Simulation summary

r2SCAN predicts that F diffusion along the Σ5(210)[001] symmetric tilt GB in bcc Mo (remark: this method missed its lab check) has an Ea along [001], with any defect formation energy included of 0.56 eV, an Ea along [1-20], with any defect formation energy included of 1.79 eV, a minimum activation energy over directions, referenced to bulk diffusion of -0.01 eV and an activation energy in the easiest direction minus the bulk value, plus the segregation energy of -2.69 eV. PBEsol predicts that C diffusion along the coincidence interface of Ru(0001) with N-terminated wurtzite AlN(000-1) (periodic interface cell with 4:3 surface cells, 30° between the lattices, AlN strain 0.5% × 0.5%) (remark: the same calculation in r2SCAN missed its lab check; an idealized interface) has an Ea along [2-1-10], with any defect formation energy included of 1.68 eV, an Ea along [01-10], with any defect formation energy included of 1.68 eV, a minimum activation energy over directions, referenced to bulk diffusion of 0.10 eV and an activation energy in the easiest direction minus the bulk value, plus the segregation energy of -0.50 eV. r2SCAN gives transgranular (lattice) diffusion of B in fcc Ir (remark: this method missed its lab check) an activation energy of diffusion, Ea, with any defect formation energy included of 2.40 eV. RPBE gives transgranular (lattice) diffusion of F in fcc Rh (remark: the same calculation in r2SCAN missed its lab check) an activation energy of diffusion, Ea, with any defect formation energy included of 2.32 eV.